amorphous In-Zn oxide (In:Zn = 1:2), Zn atom (bonded to 4 O; 3.95 Å from the defect) at an O vacancy with one H 2.9 Å away (charge -1; as H on metal; the missing O was bonded to 4 Zn; the metals nearest to the vacant site are Zn at 1.5 Å, Zn at 1.6 Å, Zn at 1.8 Å, Zn at 2.3 Å and Zn at 3.2 Å)
functional: HSE06 on r²SCAN geometries
remark: such values missed their lab check; a learned potential made the glass; it may ionize in a larger cell; metals trap two of the electrons, and in HSE06 such forms are almost never as stable as charge +1
⁶⁷Zn NQCC (C_Q): -31.0 MHz

amorphous In-Zn mixed oxide with a molar In-to-Zn ratio of 1:5, Zn atom (bonded to 4 O; 3.92 Å from the defect) at interstitial H (charge -1; as H on metal; nearest metals In at 1.8 Å, Zn at 1.8 Å, Zn at 2.8 Å, Zn at 2.9 Å and Zn at 3.0 Å)
functional: HSE06 on r²SCAN geometries
remark: such values missed their lab check; a learned potential made the glass; usually not the lowest form at this charge
⁶⁷Zn NQCC (C_Q): -22.8 MHz

amorphous Ga-Zn mixed oxide with a molar Ga-to-Zn ratio of 1:2, Zn atom (with a share of the trapped electrons; neighbours O at 1.99, 1.99 and 2.02 Å; nearest metal Zn at 2.43 Å; 1.76 Å from the defect) at an O vacancy holding one H (charge -1; as H on metal; the missing O was bonded to 4 Zn; nearest metals Zn at 1.8 Å, Zn at 1.8 Å, Zn at 2.0 Å, Zn at 2.2 Å and Ga at 3.1 Å)
functional: LAK on r²SCAN geometries
remark: such values missed their lab check; a learned potential made the glass; it may ionize in a larger cell; metals trap two of the electrons, and in HSE06 such forms are almost never as stable as charge +1
⁶⁷Zn NQCC (C_Q): 12.4 MHz
electric field gradient asymmetry parameter: 0.22

amorphous In-Zn mixed oxide with a molar In-to-Zn ratio of 1:3, Zn atom (with a share of the trapped electrons; neighbours O at 1.93 and 2.05 Å; nearest metal Zn at 2.37 Å; 1.65 Å from the defect) at an O vacancy with one H 3.2 Å away (charge -1; as H on metal; the missing O was bonded to 4 Zn; the metals nearest to the vacant site are Zn at 1.5 Å, Zn at 1.6 Å, Zn at 2.0 Å, Zn at 2.7 Å and Zn at 3.2 Å)
functional: DFT-r2SCAN
remark: such values missed their lab check; a learned potential made the glass; it may ionize in a larger cell; metals trap two of the electrons, and in HSE06 such forms are almost never as stable as charge +1; the sign means little, as η is near 1
⁶⁷Zn NQCC (C_Q): 40.3 MHz
electric field gradient asymmetry parameter: 0.93

amorphous Ga-Zn oxide (Ga:Zn = 1:1), Zn atom (bonded to 4 O; to 3 O without the defect; 3.58 Å from the defect) at an O vacancy holding one H (charge -1; as H on metal; the missing O was bonded to 2 Ga and 1 Zn; nearest metals Ga at 1.2 Å, Ga at 1.7 Å, Zn at 2.7 Å, Ga at 3.5 Å and Zn at 3.6 Å)
functional: HSE06 on r²SCAN geometries
remark: such values missed their lab check; a learned potential made the glass; metals trap two of the electrons
⁶⁷Zn NQCC (C_Q): -28.0 MHz

amorphous In-Ga-Zn oxide (In:Ga:Zn = 1:2:1), Zn atom (bonded to 4 O; 2.90 Å from the defect) at an O vacancy (charge 0; the missing O was bonded to 1 In and 2 Ga; nearest metals Ga at 1.5 Å, Ga at 1.6 Å, In at 2.3 Å, Zn at 2.9 Å and Zn at 2.9 Å)
functional: HSE06 on r²SCAN geometries
remark: such values missed their lab check; a learned potential made the glass
⁶⁷Zn NQCC (C_Q): 14.4 MHz

amorphous In-Zn oxide (In:Zn = 1:1), Zn atom (bonded to 4 O; 3.28 Å from the defect) at an O vacancy holding one H (charge +1; as H on metal; the missing O was bonded to 1 In and 3 Zn; nearest metals In at 1.8 Å, Zn at 2.1 Å, Zn at 2.3 Å, Zn at 3.1 Å and Zn at 3.3 Å)
functional: LAK on r²SCAN geometries
remark: such values missed their lab check; a learned potential made the glass; includes a lasting rearrangement of the glass
⁶⁷Zn NQCC (C_Q): 17.8 MHz

amorphous Ga-Zn oxide (Ga:Zn = 1:5), Zn atom (bonded to 4 O; 3.48 Å from the defect) at interstitial H (charge -1; as H on metal; nearest metals Zn at 1.6 Å, Zn at 1.7 Å, Zn at 3.1 Å, Zn at 3.5 Å and Ga at 3.5 Å)
functional: DFT-r2SCAN
remark: such values missed their lab check; a learned potential made the glass; usually not the lowest form at this charge; includes a lasting rearrangement of the glass
⁶⁷Zn NQCC (C_Q): 28.8 MHz
electric field gradient asymmetry parameter: 0.67

In-Ga-Zn oxide (amorphous, 2:1:3 metal atomic ratio), Zn atom (bonded to 4 O at 1.89 to 2.04 Å), defect-free quenched configuration #3
functional: r²SCAN with semicore states
remark: such values missed their lab check; a learned potential made the glass
⁶⁷Zn NQCC (C_Q): 20.5 MHz

In-Ga-Zn oxide (amorphous, 1:3:6 metal atomic ratio), Zn atom (bonded to 4 O; 2.75 Å from the defect) at an O vacancy (charge +2; the missing O was bonded to 1 Ga and 3 Zn; nearest metals Ga at 2.0 Å, Zn at 2.1 Å, Zn at 2.7 Å, Zn at 2.8 Å and Ga at 3.4 Å)
functional: HSE06 on r²SCAN geometries
remark: such values missed their lab check; a learned potential made the glass
⁶⁷Zn NQCC (C_Q): 41.6 MHz

In-Ga-Zn oxide (amorphous, 1:4:1 metal atomic ratio), Zn atom (bonded to 4 O; 3.21 Å from the defect) at interstitial H (charge -1; as H on metal; nearest metals Ga at 1.8 Å, In at 1.9 Å, Ga at 2.8 Å, Ga at 3.0 Å and Zn at 3.2 Å)
functional: LAK on r²SCAN geometries
remark: such values missed their lab check; a learned potential made the glass; usually not the lowest form at this charge
⁶⁷Zn NQCC (C_Q): 20.3 MHz

In-Ga-Zn oxide (amorphous, 1:1:4 metal atomic ratio), Zn atom (bonded to 4 O; 3.87 Å from the defect) at an O vacancy holding two H (charge 0; as two H on metals; the missing O was bonded to 2 In and 2 Zn; nearest metals In at 2.0 Å, Zn at 2.1 Å, Zn at 2.2 Å, In at 2.9 Å and Ga at 3.1 Å)
functional: DFT-r2SCAN
remark: such values missed their lab check; a learned potential made the glass
⁶⁷Zn NQCC (C_Q): 30.1 MHz
electric field gradient asymmetry parameter: 0.85

In-Ga-Zn oxide (amorphous, 5:1:6 metal atomic ratio), Zn atom (bonded to 4 O; 3.09 Å from the defect) at an O vacancy holding two H (charge +2; as one H on metal and a hydroxyl; the missing O was bonded to 2 In and 1 Ga; nearest metals Ga at 1.8 Å, In at 2.3 Å, In at 2.4 Å, Zn at 3.4 Å and Zn at 3.7 Å)
functional: HSE06 on r²SCAN geometries
remark: such values missed their lab check; a learned potential made the glass
⁶⁷Zn NQCC (C_Q): 27.6 MHz